Computed values

Ni₈IrTa₂ (C2/m), (001)-plane biaxial strain: +0.75%
functional: r2SCAN
electronic density of states near the Fermi level (within about 0.4 eV): 0.977 states/eV per atom
E_strain: 1.571 meV/atom
mean in-plane stress (negative in compression): 2.758 GPa

FeNi (Pm3̄m)
functional: LDA
remark: doubtful: it includes the strain energy of another functional's geometry
ΔH_f: 0.19 eV atom⁻¹

Al₆Sr₄O₁₂Te sodalite
functional: PBEsol
volume per atom: 18.1 Å³/atom

Ga₃CuAgNi₃ (Pmm2)
functional: LDA
electronic density of states near the Fermi level (within about 0.2 eV): 0.491 states/eV per atom

Pb2RuTaO6 (P4/mmm)
functional: WC
volume per atom: 12.7 Å³/atom

C₆F₈O₄ (P1̄), uniaxially strained by +3% along [100]
functional: r²SCAN+D3(BJ)
computed band gap E_g: 3.38 eV

In₅Ni₂Zr (I4/mmm)
functional: AM05
electronic density of states near the Fermi level (within about 0.2 eV): 0.372 states/eV per atom

Ru₅FeSi₄ (P4/mmm)
functional: PET-OMat-S (machine-learned potential)
remark: not the ground state; without LO-TO splitting
top zone-centre optical mode: 452 cm-1

C₁₁H₇N (P2₁), under 1.5 GPa
functional: HSE06+D3
lattice parameter a: 3.754 Å
lattice constant b: 13.21 Å
unit-cell edge length c: 7.151 Å
ρ: 1.455 g cm⁻³
average nearest-neighbor distance: 1.139 Å
shortest N–neighbor distance in the first coordination shell: 1.157 Å

MoTi₅CrN₇ (R3m)
functional: PET-OMat-S (machine-learned potential)
minimum optical phonon frequency ω_min at the Γ point (imaginary modes negative): 84.34 cm-1

Al₂Ga₄As₃P₃ (P3m1)
functional: HSE06
computed band gap E_g: 1.93 eV

C₃H₆N₆O₅ (P2₁/c)
functional: TM
computed minimum direct band gap: 2.194 eV

Hg₃Pb₂SSe₄ (R3m)
functional: PBEsol
remark: doubtful: the cells may differ in a second way, such as a distortion that only some of them made, so their differences needn't come from the stated change
volume per atom: 28.6 Å³/atom

ordered Pb₂CdTe₀.₅S₀.₅Se₂ (C2), (100)-plane biaxial strain: -1.6%
functional: PBEsol
E_strain: 3.249 meV/atom
mean in-plane stress (negative in compression): -1.180 GPa

Ge₄SiC (P3m1), under 10 GPa
functional: r2SCAN
volume change: -9.019 %

Al₂TeS₄ (C2/m)
functional: PET-OMat-S+D3(BJ) (machine-learned potential)
Voigt–Reuss–Hill shear modulus: 16.52 GPa
VRH-averaged elastic modulus E: 40.49 GPa
Poisson's ratio (Voigt–Reuss–Hill average): 0.226

orthorhombic perovskite TiBaO₃, +3% [010]/[100] shear strain
functional: revTPSS
remark: doubtful
conduction-band effective mass: 0.58 m_e
measured: unstrained TiBaO3 (phase not stated): electron mass 10 m_e (smallest effective mass, slightly oxygen-deficient)

β-WB
functional: AM05
electronic density of states near the Fermi level (within about 0.2 eV): 0.398 states/eV per atom
mean magnitude of the group velocity on the Fermi surface: 6.575 10⁵ m/s

ScHOSe (P2₁/m)
functional: WC
remark: doubtful: it includes the strain energy of another functional's geometry
ΔH_f: -1.87 eV atom⁻¹

B₄NPAs₂ (P4̄m2)
functional: HSE06
computed minimum direct band gap: 1.221 eV
median photon energy of the optical transitions: 7.530 eV

Zn₂NiPd₃ (P4/mmm)
functional: PBEsol
remark: doubtful: the cell is unstable against strain in DFT
elastic constant C11: 165.2 GPa
elastic constant C12: 197.9 GPa
elastic constant C13: 166.6 GPa
elastic constant C33: 214.1 GPa
elastic constant C44: 98.66 GPa

wurtzite BeO, +5.4% [112̄0]/[11̄00] shear strain
functional: HSE06
computed minimum direct band gap: 9.482 eV
E_strain: 10.44 meV/atom
shear stress τ: 9.053 GPa
measured: unstrained BeO (P63mc): band gap 10.59 eV (ground-state structure, not zinc-blende; at Γ)

skippenite (Bi2Se2Te) (R-3m), +3.6% uniaxial strain along [0001], other dimensions held
functional: LDA
strong optical absorption onset E_onset at 10 μm⁻¹: 1.247 eV
reflectivity at 589 nm: 60.09 %
optical constant n at 589 nm: 5.383
k (589 nm): 3.635
optical constant n at 193 nm: 1.004
k (193 nm): 1.159

SnSc₃O₂ (P6₃/mmc), constrained to the Sc₃SnN₂ lattice
functional: r²SCAN+D3(BJ)
electronic density of states near the Fermi level (within about 0.4 eV): 0.470 states/eV per atom